| compound | system | method | remark | principal ⁷⁵As hyperfine value (smallest in size) [MHz] | principal ⁷⁵As hyperfine value (middle in size) [MHz] | principal ⁷⁵As hyperfine value (largest in size) [MHz] |
|---|---|---|---|---|---|---|
| GaAs | antisite arsenic on the gallium sublattice (As_Ga), charge +1, spin 1/2, about Td symmetry, nucleus: As with 4 Ga at 2.45 to 2.46 Å, 3.94 Å from the atom with the most spin, mean of 12 alike | HSE06 hybrid DFT | the isotropic part lacks core polarization; in a test radical the isotropic part was over 25% off the all-electron value | 18.1 | 18.7 | 27.7 |